Simulation summary

| crystal | space group | case | theory | remark | result | lab value |
|---|---|---|---|---|---|---|
| TiMoAl6 | C2/m | (010) surface, 3.8 Å film | LDA | - | density of electronic states g(E) within roughly 0.2 eV on either side of the Fermi level 1.138 states/eV per atom | - |
| AlB2-type tantalum diboride | P6/mmm | neutral $\mathrm{V_{B}}$, calculated in a cell of 24 atoms | r2SCAN | - | average outward breathing displacement of the defect's nearest neighbours -0.018 Å; maximum atomic displacement in the host lattice 0.033 Å | - |
| alpha-gallium(III) oxide(0001) | - | 4.5 Å thick layer | PBE0@PBE | - | EA 2.96 eV | Ga2O3 (C2/m): electron affinity 4 eV |
| Mg4AlSb | R-3m | (11-20) surface, 4.7 Å film | LDA | - | VBM depth below vacuum 3.94 eV | - |
| In$_5$GaSe$_3$Te$_2$S | - | atomically thin sheet | WC | doubtful | EA 3.80 eV | - |
| RuIr | P-3m1 | (10-11) surface, 9.1 Å film | PET-MAD-S 1.6 (machine-learned potential) | - | γ$_{surf}$ 3.38 J m⁻² | - |
| Cs$_2$YAgF$_6$(110) | Fm$\bar{3}$m | 13.3 Å thick layer | r2SCAN | - | average nearest-neighbor distance ⟨d$_{NN}$⟩ 2.364 Å; vertical distance between the film's topmost and bottommost nuclei 12.32 Å; shortest nearest-neighbor distance 2.095 Å | - |
| Co$_4$HfZrSi$_4$(010) | C2/m | 5.5 Å thick layer | PBEsol | - | vacuum work function 4.60 eV | - |